Compound  Space group  Theory  E_f [eV/atom]
Mo2FeNi3  P63/mmc  r2SCAN  0.0
YAgGa  Imm2  r2SCAN  -0.6
Nb3PoCl7  P63mc  r²SCAN+rVV10  -1.5
Ca2Pt7  R-3m  r2SCAN  -0.8